Simulation summary

Calculations on ScNi2Al3 [P6/mmm, No. 191] (compare: mixture) with LDA against the same mixture yield an energy in LDA above the mixture of its competing phases of 42 meV per atom.

With r²SCANh, we obtain for Cs2SiS3 [C2/m, No. 12] a theoretical band gap of 4.1 eV.